Computed values

PBE0-D3(BJ) on r2SCAN+rVV10 geometries gives the reaction Si-O + HBr → Si-Br + H-O of one molecule with one Si-O bond in Si$_{40}$O$_{40}$N$_{18}$C$_{10}$H$_{14}$ model of amorphous SiOCN with 11 at.% hydrogen (at a representative 1.61 Å Si–O bond, attacked Si coordinated by 2 O, 1 N and 1 C, leaving O by 2 Si, Si–O–Si angle 152°) (remark: not checked against measurements; the glass is a bond-switching model) a pre-reactive complex energy relative to the separated reactants (free molecule and empty glass) of -0.58 eV.